Relaxed structures from a DFT study of these cases:
- an O vacancy with added 2 H near the interface of Al2O3 on Al0.25Ga0.75N(0001)
- an O vacancy near the interface of Al2O3 on Al0.25Ga0.75N(0001)

They can include metastable forms and reference structures, such as a clean host or a free molecule. Learned potentials proposed many of the starting structures, and made any amorphous part.

A periodic cell (Al71Ga56H6N75O78, charge +4), relaxed in r2SCAN:
286
Lattice="11.4785 0 0 -0.4415 11.47 0 -0.3357 -0.4538 23.5157" pbc="T T T"
N 3.49 0.895 0.003
N 5.578 3.193 0.028
N 0.794 10.091 0.043
N 2.534 4.016 0.14
N 10.953 4.802 0.137
N 7.845 5.511 0.058
N 6.926 8.624 0.141
N 0.358 1.692 0.203
N 8.719 2.415 0.172
N 4.717 6.309 0.209
N 6.538 0.174 0.304
N 1.734 7.088 0.283
N 10.039 7.856 0.317
N 3.945 9.332 0.255
N 9.117 10.924 0.335
Al 5.175 1.466 0.721
Ga 2.184 2.187 0.727
Ga 7.346 3.74 0.702
Ga 10.478 3.01 0.768
Ga 4.329 4.48 0.779
Ga 1.223 5.267 0.826
Ga 9.568 6.011 0.82
Ga 6.547 6.79 0.773
Ga 2.563 10.631 0.755
Ga 10.964 11.348 0.812
Al 8.28 0.727 0.886
Al 3.483 7.581 0.857
Ga 0.353 8.357 0.854
Ga 8.662 9.097 0.903
Al 5.666 9.848 0.852
N 5.17 1.395 2.666
N 2.152 2.171 2.699
N 10.514 2.973 2.715
N 7.394 3.737 2.696
N 4.316 4.498 2.734
N 6.523 6.811 2.735
N 3.396 7.563 2.744
N 5.66 9.894 2.743
N 2.548 10.67 2.715
N 8.237 0.684 2.763
N 1.236 5.308 2.771
N 9.606 6.021 2.775
N 0.387 8.31 2.796
N 8.717 9.092 2.82
N 10.947 11.371 2.75
Al 6.499 0.184 3.336
Al 3.441 0.932 3.328
Ga 0.366 1.697 3.348
Ga 8.731 2.477 3.344
Ga 5.634 3.192 3.311
Ga 2.546 3.976 3.336
Ga 3.868 9.37 3.342
Ga 10.947 4.75 3.379
Ga 7.825 5.513 3.361
Ga 4.754 6.291 3.352
Al 1.679 7.05 3.374
Ga 10.065 7.814 3.384
Ga 6.946 8.586 3.41
Ga 0.807 10.117 3.393
Ga 9.161 10.893 3.388
N 6.517 0.169 5.246
N 3.402 0.89 5.251
N 0.312 1.713 5.31
N 8.781 2.47 5.31
N 5.641 3.205 5.275
N 2.541 3.97 5.294
N 7.806 5.547 5.338
N 4.796 6.313 5.33
N 1.663 7.037 5.277
N 3.841 9.388 5.307
N 0.824 10.124 5.347
N 9.169 10.833 5.349
N 10.927 4.705 5.35
N 10.03 7.842 5.351
N 6.983 8.559 5.379
Ga 11.385 -0.087 5.947
Ga 8.283 0.674 5.908
Ga 5.169 1.421 5.883
Ga 2.096 2.183 5.925
Al 10.504 2.947 5.922
Ga 7.41 3.717 5.885
Ga 4.316 4.493 5.863
Ga 1.23 5.254 5.927
Ga 9.612 6.026 5.903
Al 6.524 6.809 5.915
Ga 3.422 7.585 5.897
Ga 0.351 8.328 5.924
Al 8.727 9.089 5.926
Ga 5.627 9.866 5.913
Al 2.548 10.63 5.919
N 5.156 1.43 7.845
N 10.501 2.89 7.842
N 4.269 4.47 7.821
N 2.566 10.595 7.833
N -0.068 -0.065 7.922
N 8.284 0.695 7.88
N 2.055 2.214 7.917
N 7.433 3.675 7.858
N 1.269 5.224 7.924
N 9.63 6.01 7.883
N 6.525 6.805 7.859
N 3.424 7.621 7.872
N 0.352 8.311 7.893
N 8.733 9.099 7.854
N 5.585 9.862 7.898
Ga 4.705 6.268 8.35
Al 8.756 2.433 8.432
Ga 5.622 3.211 8.411
Ga 10.943 4.687 8.432
Ga 7.851 5.475 8.372
Ga 6.958 8.636 8.435
Ga 6.504 0.196 8.48
Ga 3.392 0.913 8.49
Al 0.332 1.675 8.517
Al 2.572 3.947 8.457
Ga 1.678 7.048 8.499
Ga 10.064 7.817 8.462
Al 3.845 9.37 8.471
Ga 0.803 10.096 8.524
Ga 9.189 10.892 8.501
N 8.782 2.461 10.324
N 4.735 6.241 10.312
N 6.466 0.2 10.447
N 5.606 3.243 10.368
N 2.656 3.958 10.38
N 10.908 4.67 10.438
N 7.823 5.5 10.407
N 3.847 9.394 10.394
N 3.366 0.875 10.474
N 0.297 1.671 10.477
N 1.715 7.025 10.516
N 10.065 7.785 10.45
N 0.828 10.044 10.505
N 9.188 10.873 10.47
Ga 6.488 6.814 10.615
N 6.912 8.652 10.55
Ga 9.606 5.999 10.843
Ga 7.399 3.654 10.882
Ga 1.262 5.185 10.88
Ga 5.114 1.486 11.01
Ga 2.076 2.208 11.04
Al 10.459 2.909 11.028
Al 4.378 4.513 10.963
Ga 3.516 7.587 10.972
Al 5.551 9.955 11.008
Ga 8.269 0.692 11.052
Ga 0.36 8.267 11.144
Ga 8.766 9.111 11.053
Al 2.528 10.598 11.101
Ga -0.073 -0.17 11.167
H 8.244 0.827 12.585
O 4.759 4.729 12.73
O 1.167 4.988 12.712
O 7.362 3.5 12.761
O 4.194 7.409 12.803
O 5.235 10.086 12.751
O 4.755 1.953 12.872
O 10.392 2.956 12.853
H 7.91 5.516 12.942
O 9.114 9.016 12.891
O 2.521 10.776 12.889
O 1.861 2.414 12.968
O 0.206 7.894 13.044
O -0.289 10.797 13.007
O 8.634 6.141 13.124
Al 5.699 3.338 13.632
Al 0.495 3.556 13.648
Al 8.752 2.789 13.738
Al 5.132 8.609 13.699
Al 3.95 5.928 13.791
Al 0.758 6.365 13.766
Al 8.371 7.825 13.861
Al 4.029 10.952 13.921
Al 3.3 2.19 13.966
Al 10.672 9.288 13.983
Al 1.583 -0.269 14.144
O 6.697 8.074 14.327
O 11.027 5.272 14.509
O 8.711 1.226 14.612
O 2.373 6.269 14.577
O 4.125 3.538 14.822
O 5.599 0.375 14.938
O 3.179 0.65 14.915
Al 9.272 5.604 14.946
O 4.141 9.387 14.913
O 9.723 7.492 14.983
O 0.489 0.844 15.056
O 6.686 2.847 15.064
O 8.991 3.867 15.07
O 0.745 9.686 15.091
Al 10.216 0.464 15.226
O 4.973 6.342 15.212
O 9.525 10.19 15.282
O 0.909 3.379 15.38
Al 7.111 1.038 15.506
O 7.496 5.765 15.594
Al 6.578 7.237 15.983
H 4.542 6.095 16.052
Al 7.435 4.043 16.228
Al -0.097 4.719 16.279
Al 4.591 0.799 16.441
Al 2.264 6.435 16.367
Al 0.584 1.94 16.564
Al 4.297 3.842 16.581
Al 4.002 9.101 16.641
O 7.326 11.09 16.574
O 0.617 6.263 16.706
O 8.031 8.112 16.715
O 2.48 8.158 16.719
Al 8.495 9.818 16.721
O 10.328 1.28 16.772
O 9.732 5.621 16.802
Al 0.959 9.181 16.76
Al 9.762 7.396 16.897
O 6.195 1.435 17.111
O 3.773 2.259 17.148
O 3.26 5.208 17.137
O 5.328 7.962 17.141
O 5.883 4.36 17.239
O 10.74 8.861 17.263
O 3.969 10.723 17.351
O -0.174 3.427 17.517
O 8.478 3.655 17.68
Al 9.666 2.402 17.944
O 1.461 1.293 18.005
Al 7.176 0.43 18.076
O 1.511 9.837 18.349
Al 9.061 5.209 18.555
O 8.58 9.795 18.63
O 8.584 1.124 18.762
O 9.745 7.146 18.796
Al 3.316 2.254 18.883
Al 5.063 7.58 18.894
Al 10.259 9.153 19.012
Al 1.474 -0.08 19.127
O 2.146 3.646 19.122
Al 5.888 4.534 19.07
O 5.923 10.755 19.135
O 4.638 5.915 19.221
O 3.744 8.753 19.155
Al 0.339 3.469 19.315
Al 2.93 5.264 19.276
O 1.679 6.572 19.273
Al 4.106 10.604 19.271
O 10.736 10.892 19.279
O 10.659 4.888 19.412
O 3.391 0.538 19.494
O 10.646 2.173 19.492
O 4.81 3.173 19.543
Al 1.952 8.38 19.49
O 7.529 5.129 19.552
Al 7.139 9.578 19.602
Al 9.976 0.604 19.707
Al -0.181 6.577 19.694
O 6.497 8.003 19.729
O 0.137 8.409 19.925
O 1.563 -0.338 21.011
O 6.716 1.997 21.21
O 0.582 3.626 21.188
O 3.052 5.074 21.163
O 3.976 10.523 21.186
O 9.327 0.555 21.344
O 2.064 8.591 21.303
O 3.378 2.233 21.405
O 5.79 4.698 21.389
O 10.797 6.286 21.437
O 7.348 9.666 21.352
Al 5.231 2.859 21.45
O 8.946 3.778 21.462
Al 7.591 5.058 21.518
O 4.829 7.573 21.547
O 10.001 9.197 21.52
Al 3.169 0.392 21.55
O 8.016 6.851 21.566
Al 0.487 9.515 21.626
Al 6.637 8.013 21.706
Al 8.314 2.068 21.812
Al 2.248 3.596 21.794
Al 10.599 4.472 21.765
Al 4.477 5.833 21.872
Al 3.67 8.92 21.919
Al 9.616 7.46 22.013
Al 8.771 10.405 22.051
H 0.017 1.213 22.698
H 6.226 -0.285 22.793
H 1.368 6.649 22.778

A periodic cell (Al71Ga56H6N75O78, charge +4), relaxed in r2SCAN:
286
Lattice="11.4785 0 0 -0.4415 11.47 0 -0.3357 -0.4538 23.5157" pbc="T T T"
N 3.497 0.896 0.005
N 5.582 3.193 0.03
N 0.801 10.088 0.029
N 2.533 4.019 0.135
N 10.952 4.802 0.135
N 7.844 5.511 0.051
N 6.927 8.622 0.14
N 0.363 1.691 0.203
N 8.72 2.412 0.166
N 4.718 6.312 0.196
N 6.543 0.172 0.308
N 1.737 7.087 0.28
N 10.04 7.858 0.312
N 3.949 9.334 0.252
N 9.122 10.923 0.332
Al 5.181 1.467 0.728
Ga 2.188 2.19 0.729
Ga 7.348 3.739 0.703
Ga 10.479 3.008 0.766
Ga 4.331 4.48 0.775
Ga 1.224 5.266 0.827
Ga 9.566 6.011 0.818
Ga 6.546 6.787 0.771
Ga 2.566 10.632 0.757
Ga 10.97 11.345 0.812
Al 8.285 0.725 0.89
Al 3.485 7.579 0.856
Ga 0.356 8.355 0.851
Ga 8.665 9.096 0.904
Al 5.67 9.846 0.858
N 5.173 1.387 2.672
N 2.156 2.165 2.702
N 10.516 2.965 2.713
N 7.398 3.728 2.697
N 4.319 4.491 2.733
N 6.524 6.803 2.733
N 3.398 7.557 2.744
N 5.662 9.885 2.747
N 2.551 10.662 2.717
N 8.241 0.676 2.767
N 1.238 5.301 2.772
N 9.608 6.013 2.77
N 0.391 8.303 2.792
N 8.719 9.085 2.82
N 10.952 11.363 2.752
Al 6.502 0.174 3.343
Al 3.443 0.924 3.334
Ga 5.637 3.186 3.317
Ga 2.548 3.971 3.342
Ga 3.871 9.361 3.349
Ga 0.368 1.692 3.352
Ga 8.736 2.469 3.352
Ga 10.949 4.742 3.38
Ga 7.829 5.504 3.362
Ga 4.755 6.283 3.356
Al 1.68 7.042 3.38
Ga 10.068 7.805 3.384
Ga 6.949 8.576 3.415
Ga 0.811 10.107 3.399
Ga 9.165 10.883 3.393
N 6.52 0.15 5.254
N 3.405 0.874 5.259
N 0.314 1.705 5.317
N 8.787 2.455 5.318
N 5.645 3.19 5.283
N 2.542 3.96 5.302
N 10.929 4.691 5.346
N 7.811 5.529 5.333
N 4.797 6.299 5.332
N 1.662 7.022 5.285
N 10.034 7.826 5.346
N 3.845 9.373 5.316
N 6.987 8.543 5.384
N 0.83 10.108 5.353
N 9.173 10.816 5.355
Ga 11.392 -0.099 5.948
Ga 8.286 0.658 5.912
Ga 5.174 1.404 5.891
Ga 2.101 2.171 5.932
Al 10.509 2.942 5.938
Ga 7.417 3.704 5.895
Ga 4.318 4.48 5.872
Ga 1.223 5.238 5.943
Ga 9.617 6.01 5.908
Al 6.531 6.788 5.917
Ga 3.423 7.569 5.906
Ga 0.346 8.312 5.937
Al 8.734 9.068 5.933
Ga 5.631 9.846 5.926
Al 2.552 10.613 5.93
N 4.271 4.453 7.831
N 6.534 6.775 7.849
N -0.059 -0.077 7.92
N 8.283 0.669 7.886
N 5.162 1.403 7.857
N 2.065 2.197 7.925
N 10.506 2.887 7.864
N 7.444 3.651 7.868
N 1.256 5.202 7.942
N 9.634 5.989 7.869
N 3.424 7.599 7.882
N 0.343 8.291 7.904
N 8.744 9.066 7.859
N 5.588 9.831 7.925
N 2.572 10.572 7.851
Al 8.764 2.403 8.44
Ga 5.631 3.19 8.409
Ga 7.872 5.458 8.399
Ga 4.72 6.254 8.357
Ga 6.972 8.591 8.433
Ga 6.507 0.169 8.493
Ga 3.395 0.893 8.501
Al 0.338 1.664 8.517
Al 2.569 3.936 8.466
Ga 10.92 4.695 8.503
Ga 1.672 7.026 8.504
Ga 10.061 7.766 8.506
Al 3.844 9.339 8.491
Ga 0.801 10.074 8.527
Ga 9.199 10.865 8.484
N 8.798 2.402 10.339
N 4.745 6.225 10.313
N 5.618 3.205 10.366
N 2.657 3.949 10.393
N 7.833 5.461 10.39
N 3.849 9.354 10.443
N 9.208 10.851 10.44
N 6.455 0.144 10.488
N 3.369 0.853 10.496
N 0.311 1.66 10.476
N 10.875 4.687 10.517
N 1.698 7.005 10.506
N 10.054 7.735 10.478
N 6.933 8.6 10.548
N 0.836 10.027 10.511
Ga 6.507 6.753 10.66
Ga 7.425 3.633 10.854
Al 4.397 4.493 10.943
Ga 1.245 5.175 10.898
Al 5.57 9.863 10.945
Ga 5.115 1.465 11.021
Ga 2.082 2.199 11.042
Al 10.475 2.9 11.021
Ga 3.489 7.525 11.002
Ga 8.794 9.093 11.028
Ga 8.286 0.638 11.059
Ga 0.344 8.243 11.134
Al 2.528 10.574 11.115
Ga -0.066 -0.18 11.15
Ga 9.522 5.999 11.165
H 8.248 0.571 12.601
O 7.413 3.3 12.7
O 4.835 4.698 12.694
O 1.292 5.018 12.759
O 3.991 7.259 12.822
O 5.34 9.896 12.829
O 4.749 1.997 12.907
O 10.443 2.944 12.854
O 9.1 9.106 12.878
O 2.562 10.742 12.917
O 1.864 2.413 12.981
O 8.77 6.211 12.99
O 0.216 7.925 13.046
O -0.272 10.827 12.999
H 6.168 10.216 13.232
Al 5.807 3.342 13.507
Al 8.823 2.798 13.692
Al 0.523 3.585 13.653
Al 8.402 7.797 13.735
Al 3.778 5.643 13.846
Al 0.749 6.4 13.782
Al 4.981 8.203 13.932
Al 3.31 2.27 13.977
Al 10.655 9.307 13.977
Al 3.96 10.88 14.042
Al 1.564 -0.232 14.132
O 6.743 8.126 14.329
O 11.006 5.277 14.467
O 8.708 1.266 14.598
O 2.285 6.266 14.697
O 3.891 3.825 14.782
Al 9.214 5.629 14.762
O 5.654 0.297 14.897
O 3.227 0.698 14.925
O 8.929 3.895 15.013
O 4.886 6.539 15.033
O 9.733 7.546 14.955
O 4.101 9.325 14.973
O 0.502 0.89 15.058
O 6.543 2.893 15.071
O 0.768 9.735 15.092
Al 10.224 0.504 15.218
O 9.562 10.239 15.263
O 0.875 3.425 15.394
Al 7.123 1.055 15.491
O 7.452 5.804 15.514
H 4.53 6.543 15.934
Al 6.733 7.333 16.007
Al 7.398 4.094 16.182
Al -0.203 4.75 16.258
Al 4.616 0.836 16.421
Al 2.136 6.461 16.459
Al 0.576 1.988 16.567
Al 4.242 3.967 16.561
O 7.388 11.097 16.561
O 0.448 6.362 16.714
Al 3.972 9.098 16.745
Al 8.596 9.836 16.734
O 10.329 1.309 16.769
O 9.646 5.614 16.756
O 8.121 8.137 16.767
O 2.428 8.176 16.773
Al 0.947 9.264 16.767
Al 9.896 7.375 16.85
O 6.217 1.424 17.08
O 3.8 2.33 17.07
O 5.349 7.927 17.107
O 5.844 4.444 17.206
O 3.163 5.254 17.219
O 10.723 8.946 17.256
O 3.974 10.767 17.334
O -0.205 3.464 17.514
O 8.433 3.657 17.643
Al 9.642 2.425 17.941
Al 7.203 0.419 18.049
O 1.497 1.337 17.991
O 1.527 9.89 18.352
Al 9.04 5.227 18.518
O 8.596 9.848 18.667
O 8.577 1.149 18.76
Al 3.289 2.275 18.81
O 9.792 7.174 18.767
Al 5.093 7.575 18.886
Al 5.876 4.546 19.048
Al 10.259 9.167 19.028
Al 1.483 -0.038 19.136
O 2.127 3.654 19.124
O 3.771 8.778 19.052
O 5.93 10.767 19.116
O 4.638 5.93 19.232
O 1.674 6.59 19.243
Al 0.319 3.494 19.316
Al 2.925 5.272 19.255
Al 4.116 10.646 19.264
O 10.756 10.92 19.275
O 10.634 4.906 19.403
O 3.402 0.577 19.476
O 10.645 2.181 19.478
O 4.79 3.188 19.506
O 7.519 5.142 19.531
Al 1.963 8.402 19.457
Al 7.145 9.6 19.611
Al 9.971 0.609 19.695
Al -0.182 6.592 19.688
O 6.518 8.018 19.715
O 0.157 8.435 19.921
O 1.58 -0.316 21.011
O 6.71 2.008 21.197
O 0.574 3.643 21.184
O 3.041 5.089 21.15
O 3.981 10.534 21.162
O 9.321 0.559 21.333
O 2.097 8.608 21.267
O 3.39 2.249 21.422
Al 5.224 2.866 21.439
O 5.784 4.701 21.377
O 10.802 6.299 21.431
O 7.336 9.678 21.362
O 8.941 3.784 21.455
Al 7.586 5.06 21.51
O 4.834 7.589 21.525
O 9.995 9.202 21.496
Al 3.18 0.414 21.556
O 8.016 6.854 21.557
Al 0.506 9.523 21.608
Al 6.642 8.019 21.71
Al 8.307 2.072 21.807
Al 2.246 3.607 21.786
Al 10.592 4.482 21.767
Al 4.473 5.842 21.856
Al 3.683 8.936 21.922
Al 9.616 7.467 22.009
Al 8.771 10.412 22.047
H 0.023 1.21 22.698
H 6.234 -0.288 22.797
H 1.37 6.642 22.774

A periodic cell (Al71Ga56H6N75O78, charge +4), relaxed in r2SCAN:
286
Lattice="11.4785 0 0 -0.4415 11.47 0 -0.3357 -0.4538 23.5157" pbc="T T T"
N 3.487 0.89 0.026
N 5.576 3.181 0.045
N 2.524 4.007 0.142
N 10.944 4.798 0.136
N 7.832 5.495 0.07
N 0.802 10.093 0.062
N 0.353 1.682 0.206
N 8.714 2.399 0.16
N 4.708 6.294 0.208
N 6.91 8.59 0.197
N 6.53 0.16 0.329
N 1.73 7.082 0.289
N 10.034 7.846 0.338
N 3.938 9.328 0.266
N 9.113 10.921 0.35
Al 5.173 1.458 0.734
Ga 2.175 2.182 0.733
Ga 7.345 3.72 0.697
Ga 10.47 3.001 0.755
Ga 4.321 4.466 0.777
Ga 1.215 5.258 0.822
Ga 9.559 6.002 0.82
Ga 6.533 6.762 0.793
Ga 2.558 10.626 0.77
Ga 10.957 11.338 0.816
Al 8.277 0.717 0.891
Al 3.48 7.57 0.859
Ga 0.351 8.354 0.855
Ga 8.658 9.091 0.912
Al 5.659 9.833 0.873
N 5.167 1.381 2.684
N 2.149 2.158 2.711
N 10.511 2.957 2.711
N 7.394 3.717 2.705
N 4.312 4.482 2.745
N 2.548 10.656 2.734
N 8.234 0.671 2.774
N 1.234 5.293 2.774
N 9.602 6.002 2.78
N 6.516 6.787 2.759
N 3.396 7.547 2.753
N 0.389 8.296 2.802
N 8.714 9.077 2.836
N 5.655 9.877 2.766
N 10.947 11.358 2.762
Al 6.498 0.169 3.342
Al 3.438 0.919 3.335
Ga 0.361 1.686 3.349
Ga 8.735 2.461 3.346
Ga 5.633 3.178 3.315
Ga 2.541 3.963 3.339
Ga 3.864 9.354 3.349
Ga 10.945 4.731 3.372
Ga 7.825 5.49 3.365
Ga 4.748 6.271 3.363
Al 1.675 7.033 3.375
Ga 10.066 7.796 3.377
Ga 6.945 8.565 3.415
Ga 0.806 10.101 3.397
Ga 9.161 10.879 3.388
N 6.519 0.148 5.257
N 3.403 0.87 5.264
N 0.312 1.699 5.319
N 8.789 2.447 5.319
N 5.643 3.184 5.292
N 2.54 3.954 5.309
N 10.93 4.68 5.346
N 7.809 5.521 5.346
N 1.662 7.014 5.284
N 10.036 7.816 5.345
N 3.841 9.367 5.32
N 4.796 6.291 5.353
N 6.985 8.536 5.398
N 0.828 10.102 5.356
N 9.172 10.814 5.356
Ga 11.391 -0.104 5.941
Ga 8.287 0.653 5.906
Ga 5.17 1.397 5.884
Ga 2.096 2.164 5.925
Al 10.508 2.934 5.936
Ga 7.42 3.692 5.885
Ga 4.314 4.469 5.868
Ga 1.22 5.233 5.935
Ga 9.621 6.002 5.895
Al 6.533 6.78 5.919
Ga 3.418 7.566 5.898
Ga 0.348 8.305 5.926
Al 8.742 9.063 5.917
Ga 5.627 9.845 5.911
Al 2.549 10.609 5.925
N 4.27 4.442 7.847
N 8.762 9.064 7.846
N 2.573 10.572 7.848
N -0.053 -0.082 7.916
N 8.284 0.663 7.886
N 5.158 1.399 7.856
N 2.063 2.19 7.925
N 10.505 2.877 7.868
N 7.451 3.635 7.865
N 1.256 5.2 7.94
N 9.642 5.977 7.86
N 6.541 6.77 7.882
N 3.422 7.601 7.879
N 0.352 8.283 7.895
N 5.585 9.838 7.913
Ga 4.704 6.254 8.325
Al 8.769 2.391 8.445
Ga 5.644 3.177 8.388
Al 2.553 3.926 8.449
Ga 7.894 5.429 8.38
Ga 6.985 8.621 8.384
Ga 6.507 0.172 8.486
Ga 3.392 0.89 8.498
Al 0.339 1.657 8.515
Ga 10.925 4.684 8.498
Ga 1.674 7.022 8.502
Ga 10.073 7.753 8.486
Al 3.844 9.342 8.479
Ga 0.804 10.065 8.516
Ga 9.207 10.864 8.47
N 4.753 6.222 10.305
N 8.798 2.389 10.354
N 5.628 3.204 10.36
N 2.642 3.942 10.391
N 7.837 5.443 10.386
N 3.858 9.36 10.428
N 9.217 10.847 10.425
N 6.452 0.155 10.484
N 3.368 0.856 10.5
N 0.312 1.654 10.475
N 10.879 4.674 10.508
Ga 6.538 6.789 10.477
N 1.718 7.001 10.508
N 10.071 7.711 10.455
N 6.948 8.624 10.497
N 0.846 10.012 10.497
Al 4.375 4.475 10.796
Ga 7.433 3.616 10.876
Ga 1.238 5.181 10.911
Al 5.578 9.867 10.923
Ga 5.109 1.47 11.018
Al 10.479 2.892 11.029
Ga 3.505 7.543 11.003
Ga 8.813 9.079 10.977
Ga -0.055 -0.191 11.132
Ga 8.291 0.618 11.061
Ga 2.074 2.189 11.059
Ga 0.353 8.23 11.131
Al 2.532 10.57 11.109
Ga 9.533 5.982 11.155
H 5.722 5.499 12.473
H 8.229 0.501 12.605
O 7.4 3.283 12.738
O 5.048 4.838 12.697
O 1.262 5.024 12.756
O 4.115 7.344 12.793
O 9.145 9.025 12.806
O 5.404 9.909 12.807
O 4.695 2.132 12.88
O 10.437 2.951 12.857
O 2.565 10.739 12.906
O 1.853 2.442 12.981
O 8.773 6.151 12.991
O -0.24 10.802 12.96
O 0.234 7.898 13.052
H 6.2 10.352 13.153
Al 5.828 3.303 13.619
Al 8.841 2.8 13.725
Al 0.505 3.609 13.669
Al 8.451 7.734 13.689
Al 0.803 6.393 13.818
Al 10.693 9.294 13.924
Al 3.276 2.33 14.01
Al 3.951 5.859 13.98
Al 5.099 8.304 13.961
Al 1.546 -0.229 14.138
Al 3.919 10.916 14.053
O 11.043 5.279 14.495
O 6.962 8.452 14.524
O 8.692 1.253 14.608
O 4.063 3.914 14.727
O 2.382 6.297 14.675
O 5.608 0.407 14.824
Al 9.265 5.628 14.842
O 3.18 0.725 14.904
O 5.124 6.75 14.94
O 0.453 0.86 15.047
O 8.973 3.885 15.046
O 9.666 7.563 14.988
O 4.152 9.394 14.973
O 6.595 2.898 15.144
O 0.741 9.727 15.086
O 9.476 10.194 15.082
Al 10.188 0.455 15.268
O 0.932 3.4 15.388
Al 7.095 1.083 15.482
O 7.488 5.792 15.489
Al 8.018 9.54 15.827
Al 6.533 7.164 16.068
Al 7.462 4.108 16.23
Al -0.132 4.758 16.306
Al 4.618 0.842 16.437
O 7.254 10.974 16.403
Al 2.273 6.452 16.461
Al 0.564 1.978 16.561
Al 4.329 4.018 16.575
O 0.612 6.276 16.716
O 2.462 8.182 16.737
Al 3.986 9.094 16.738
O 10.32 1.312 16.765
O 9.702 5.657 16.754
Al 0.947 9.203 16.764
Al 9.708 7.446 16.929
O 7.974 8.112 16.854
O 3.845 2.372 17.014
O 6.233 1.362 17.082
O 5.912 4.51 17.234
O 5.318 7.962 17.202
O 3.208 5.21 17.259
O 10.76 8.854 17.263
O 3.973 10.768 17.326
O -0.197 3.44 17.519
O 8.473 3.696 17.674
O 1.567 1.357 17.94
Al 7.212 0.268 17.976
Al 9.624 2.403 17.958
O 1.545 9.87 18.336
O 8.524 1.12 18.648
Al 9.058 5.247 18.568
Al 3.257 2.284 18.753
O 9.713 7.108 18.789
Al 5.069 7.605 18.959
Al 10.281 9.283 18.96
Al 1.534 -0.027 19.105
Al 5.866 4.574 19.104
O 3.737 8.789 19.135
O 5.913 10.719 19.117
O 2.094 3.636 19.152
O 8.666 10.034 19.158
O -0.629 10.981 19.168
Al 0.279 3.422 19.342
Al 2.902 5.261 19.272
O 4.62 5.948 19.284
O 1.66 6.599 19.278
Al 4.101 10.639 19.281
O 10.643 4.878 19.44
O 3.402 0.588 19.456
O 10.588 2.098 19.469
O 4.757 3.205 19.483
Al 1.925 8.409 19.487
Al 9.866 0.439 19.596
O 7.519 5.142 19.569
Al -0.208 6.602 19.688
O 6.507 8.022 19.795
Al 7.121 9.613 19.756
O 0.098 8.451 19.909
O 1.582 -0.318 21.011
O 6.704 2.014 21.199
O 0.548 3.58 21.208
O 3.015 5.071 21.17
O 3.961 10.543 21.184
O 9.288 0.539 21.3
O 2.046 8.608 21.3
O 3.396 2.235 21.444
Al 5.21 2.853 21.434
O 5.769 4.69 21.379
O 10.794 6.299 21.441
O 8.933 3.778 21.469
Al 7.582 5.053 21.525
O 7.243 9.677 21.513
Al 3.165 0.41 21.578
O 8.009 6.85 21.606
O 4.802 7.58 21.566
O 10.021 9.211 21.611
Al 0.47 9.54 21.633
Al 8.315 2.051 21.782
Al 2.229 3.58 21.785
Al 10.584 4.477 21.755
Al 6.617 7.996 21.774
Al 4.45 5.829 21.86
Al 3.65 8.935 21.927
Al 9.616 7.473 22.029
Al 8.75 10.407 22.052
H 0.013 1.202 22.7
H 6.229 -0.314 22.818
H 1.362 6.642 22.783
